{"formula": "Yb3Ge5 on SiGe(110)", "xc": "r²SCAN with HSE06 band edges", "electron barrier [eV]": 0.87, "hole barrier [eV]": 0.16}
{"formula": "Si(001) contacted by Cr3Si, with segregated Sb", "xc": "r²SCAN with HSE06 band edges", "remark": "this method failed its lab check", "electron barrier [eV]": 0.49, "hole barrier [eV]": 0.63}
{"formula": "InGaP (31.25% In)/Ge heterojunction on GaAs(110)", "xc": "HSE06 with spin–orbit coupling", "hole barrier from the first layer into the second [eV]": -0.965, "calculated first layer's gap [eV]": 1.924, "calculated second layer's gap [eV]": 0.711}
{"formula": "Si(001) contacted by NiSi, with segregated As", "xc": "r²SCAN with HSE06 band edges", "remark": "this method failed its lab check", "electron barrier [eV]": 0.40, "hole barrier [eV]": 0.72}
{"formula": "2D heterostructure PtSeS/WSSe", "xc": "r²SCAN+rVV10 with HSE06 band edges", "electron barrier from the lower sheet into the upper [eV]": -1.189}
{"formula": "Al0.125Ga0.875As0.125Sb0.875/InAsSb (6.25% Sb) heterojunction on AlSb(001)", "xc": "HSE06 with spin–orbit coupling", "electron barrier from the first layer into the second [eV]": -0.766, "hole barrier from the first layer into the second [eV]": 0.429, "calculated first layer's gap [eV]": 0.474, "calculated second layer's gap [eV]": 0.137}
{"formula": "Mo-ended Mo3Si(110) with an Al(111) overlayer", "xc": "r²SCAN+rVV10", "spacing [Å]": 1.48}
{"formula": "Ge(110) contacted by VNi3", "xc": "DFT-r2SCAN", "interface energy [J/m²]": 0.52}
{"formula": "Hf3Si2(100)/InN(10-10) interface", "xc": "r²SCAN+rVV10", "remark": "this method failed a lab check: work of separation", "work of separation [J/m²]": 3.37}
{"formula": "RuSb on Si(001)", "xc": "DFT-r2SCAN", "interface energy [J/m²]": 0.01}
{"formula": "HfS3(001)/monoclinic BiVO4(010) interface", "xc": "r²SCAN+rVV10", "work of separation [J/m²]": 0.30, "shortest distance across [Å]": 2.91, "interface dipole [eV]": -0.21}
{"formula": "trigonal La2O3(0001)/hexagonal ZnS(0001)A [4H polytype]", "xc": "r²SCAN+rVV10 with HSE06 band edges", "valence offset (film less substrate) [eV]": -1.31, "conduction offset (film less substrate) [eV]": 0.53}
{"formula": "BeTe(001) contacted by ZrNi2Ga", "xc": "r²SCAN with HSE06 band edges", "remark": "this method failed its lab check", "electron barrier [eV]": 1.91, "hole barrier [eV]": 0.50}
{"formula": "Si(111) contacted by Cr3Si, with segregated As", "xc": "r²SCAN with HSE06 band edges", "remark": "this method failed its lab check", "electron barrier [eV]": 0.67, "hole barrier [eV]": 0.45}
{"formula": "I-42d ZnSnAs2(101) on I-42d ZnGeAs2(101), fit 2", "xc": "r²SCAN+rVV10 with HSE06 band edges", "remark": "not checked against measurements", "valence offset (film less substrate) [eV]": 0.00, "conduction offset (film less substrate) [eV]": -0.38}
{"formula": "CaB2O4(001)/CuAlTe2(110)", "xc": "r²SCAN+rVV10 with HSE06 band edges", "valence offset (film less substrate) [eV]": -3.13, "conduction offset (film less substrate) [eV]": 1.98}